Computed values

1. α-cristobalite SiO2(101) with 4.9 single silanols per nm², gain peak (mostly the O-H stretch of hydrogen-bonded OH bonded to Si; the lower in wavenumber of 2 such) in the infrared difference spectrum (after less before, reacting groups only, field normal to the surface, 20 cm-1 line width) of the step O-H* + HfCp(NMe2)3 → O-Hf(C5H5)(NMe2)2* + HNMe2, 1.6 nm² cell: r²SCAN+rVV10 (remark: such values missed their lab check in r2SCAN+rVV10; the product may have lower forms) harmonic wavenumber 2596 cm-1
2. bare molybdenum (110) substrate, band of the rock of CH3 bonded to Al (mixed with the Al-C stretch of CH3 bonded to Al; the higher in wavenumber of 2 such; one mode per cell) at the reacting site after the step AlMe2(OiPr) → AlMe(OiPr)* + Me*, supercell cross-section 1.1 nm²: rev-vdW-DF2 (remark: such values missed their lab check in r2SCAN+rVV10; the product may have lower forms) harmonic wavenumber 656 cm-1
3. m-hafnium oxide, Si–vacancy complex (Si_{Hf}–V_{Hf}), charge -3, C1 symmetry, local vibrational mode: the 3rd highest of 3, mainly a stretch of O-Si: PBEsol at r²SCAN's lattice (remark: its lab check passed, but had no case like this; may lie within the host's longitudinal optical band) harmonic wavenumber 840 cm-1
4. cubic gallium arsenide, vacancy–H complex (V_{As}–H_{i}), charge 0, Cs symmetry, local vibrational mode: the 3rd highest of 3, a bend or wag of H across its bond to Ga: RPBE at r²SCAN's lattice (remark: the cell may be too small) harmonic wavenumber (64-site cell, one k-point) 463 cm-1
5. a-InGaZnO4 (6.9 OH/nm²), band of the Ga-O stretch of O bonded to Ga and Mo (mixed with the Mo-O stretch of O bonded to Ga and Mo; the higher in wavenumber of 2 such; one mode per cell) at the reacting site after the step O-H* + O-MoO2Cl* → (O)2MoO2* + HCl (earlier: MoO2Cl2 binds at O-H and loses Cl as HCl), supercell cross-section 1.2 nm²: DFT (PBEsol) (remark: such values missed their lab check in r2SCAN+rVV10; one small patch, and a learned potential made the glass; the product may have lower forms) harmonic wavenumber 510 cm-1
6. H–Si(100)(2×1) with one Si–H bond per dimer atom, band of the rock of CH3 bonded to C (mixed with the bend of CH bonded to two C and Hf; the higher in wavenumber of 2 such; 2 modes per cell) at the reacting site after the step Si-H* + Hf(MeCp)2Me(OMe) → Si-Hf(MeCp)2(OMe)* + CH4, supercell cross-section 1.2 nm²: DFT (PBEsol) (remark: the product may have lower forms) harmonic wavenumber (intensity-weighted mean) 998 cm-1
7. β-Si3N4(0001) functionalized with NH2 at 6.0/nm² and NH at 6.0/nm², band of the Si-N stretch of NH bonded to Hf and Si (mixed with the motion of the slab's own bonds; twist of NH2 bonded to Hf and Si; 2 modes per cell) at the reacting site before the step N-Hf(NH2)(NMe2)2* + NH3 → N-Hf(NH2)2(NMe2)* + HNMe2 (earlier: Hf(NMe2)4 binds at N-H and loses NMe2 as HNMe2, then NH3 replaces the grafted group's NMe2 with NH2, releasing HNMe2), supercell cross-section 1.5 nm²: rev-vdW-DF2 (remark: such values missed their lab check in r2SCAN+rVV10) harmonic wavenumber (intensity-weighted mean) 865 cm-1
8. bare copper (111) substrate, band of the symmetric C-H stretch of CH3 bonded to N (2 modes per cell) at the reacting site after the step SiMe3(NMe2) → SiMe3* + NMe2*, supercell cross-section 0.9 nm²: rev-vdW-DF2 (remark: such values missed their lab check in r2SCAN+rVV10; the product may have lower forms) harmonic wavenumber (intensity-weighted mean) 2836 cm-1
9. wurtzite GaN (P63mc), B on Ga's site next to Sc on Ga's site, charge +1, Cs symmetry, local vibrational mode: the 5th highest of 8, mostly of atoms other than the defect's B, in a phonon gap: DFT (r2SCAN) (remark: its lab check passed, but had no case like this) harmonic wavenumber 493 cm-1
10. clean Ge(001)-2×1, band of the antisymmetric B-H stretch of BH2 bonded to two Ge (one mode per cell) at the reacting site after the step BH3(g) → BH2* + H* (at the two atoms of one dimer (bare Ge and bare Ge)), 2.6 nm² cell: r²SCAN+rVV10 (remark: other bonds also changed, which the equation doesn't show; the product may have lower forms) harmonic wavenumber 2577 cm-1, anharmonic wavenumber (Morse estimate) 2472 cm-1, harmonic wavenumber with D in place of H 1927 cm-1